Computed values

[RPBE] Ir diffusion along the Σ5 (210)[001] symmetric tilt grain boundary in fcc Rh (remark: the same calculation in r2SCAN missed its lab check): activation energy including any defect formation (along [001]) = 2.01 eV, activation energy including any defect formation (along [1-20]) = 2.28 eV
[PBEsol] Al diffusion along the symmetric tilt grain boundary of hcp Ru with boundary plane (11-24) and tilt axis [1-100] (remark: the same calculation in r2SCAN missed its lab check): activation energy including any defect formation (along [1-100]) = 2.88 eV, activation energy including any defect formation (along [22-4-3]) = 2.52 eV, activation energy in the easiest direction minus the bulk's = -2.52 eV, activation energy in the easiest direction minus the bulk's, plus the segregation energy = -3.12 eV
[r2SCAN] Mn diffusing along the Σ11 (113)[1-10] STGB of fcc Ir (remark: this method missed its lab check): activation energy including any defect formation (along [1-10]) = 2.66 eV, activation energy including any defect formation (along [33-2]) = 3.74 eV, activation energy in the easiest direction minus the bulk's = -1.61 eV, activation energy in the easiest direction minus the bulk's, plus the segregation energy = -1.72 eV
[PBEsol] O diffusion along the Σ9 (221)[1-10] symmetric tilt grain boundary in bcc Mo (remark: the same calculation in r2SCAN missed its lab check): activation energy including any defect formation (along [1-10]) = 1.47 eV, activation energy including any defect formation (along [11-4]) = 1.96 eV